Computed values

We ran HSE06 on AgTi(SO4)2 in C2/m and found that its calculated band gap is 3.21 eV.
We ran r²SCAN+rVV10 on CsAuBr4 in C2/c and found that its energy above the ground-state hull is 0.0 meV atom⁻¹, its E_coh is 2.63 eV/atom, its density ρ is 5.12 g cm⁻³ and its heat of formation with spin-orbit effects included is -0.883 eV/atom.
We ran r²SCAN on BaAl3 in P63/mmc and found that its Re(ε) at 633 nm is 1.6 and its imaginary dielectric function ε2(633 nm) is 17.
We ran r²SCAN on SrCuSbOSe2 in P21/m and found that its ratio of bulk modulus to shear modulus is 2.00, its compressional wave velocity is 3.86 km s⁻¹, its transverse elastic wave velocity vt is 2.11 km s⁻¹, its average speed of sound is 2.36 km s⁻¹, its Debye temperature θD is 253 K and its glass limit of κ_lat is 0.59 W/(m K).
We ran r²SCAN on Fe2VSe4 in C2/m and found that its principal EFG component Vzz at the Fe site is -5.23 ×10²¹ V/m², its asymmetry parameter of the electric field gradient at Fe is 0.71, its principal EFG component Vzz at the V site is 1.90 ×10²¹ V/m², its asymmetry parameter of the electric field gradient at V is 0.79, its modulus of the vanadium nuclear quadrupole coupling e²Qq/h is 2.38 MHz and its maximum vanadium nuclear quadrupole resonance (NQR) frequency is 0.476 MHz.
We ran r²SCAN on Rh2TaIn in P4/mmm and found that its ρλ along the worst axis is 10.8 ×10⁻¹⁶ Ω m².
When MgIn12Bi6 in R-3m is calculated with r²SCAN+rVV10, the atomic volume is 28.5 Å^3/atom.
We ran r²SCAN+rVV10 on Y6AlTe5 in C2/m and found that its λ at the reflectance dip is 420 nm and its reflectivity at the bottom of the spectral dip is 23 %.